Simulation summary

polar Pca2₁ phase of Hf0.5Zr0.5O2 with 6.25 cat.% La and compensating vacancies on 1.56% of O sites, (001)-oriented film, ε = -2% (biaxial), one Hf15Zr15La2O63 special quasirandom structure, monodomain, x1 along the long cell axis, x3 along P referenced to fluorite
functional: LDA
remark: not checked against measurements
e31: -0.68 C m⁻²
e32: -1.82 C m⁻²
e15: 0.02 C m⁻²
e24: 0.85 C m⁻²